| Formula | Method | Remark | Schottky barrier to the conduction band [eV] | Schottky barrier to the valence band [eV] |
|---|---|---|---|---|
| fcc Pt(100) on rock-salt MgO(100), lattice match 2 | r2SCAN+rVV10 with HSE06 band edges | this method failed a lab check: a barrier's change between two metals on one substrate | 4.21 | 2.48 |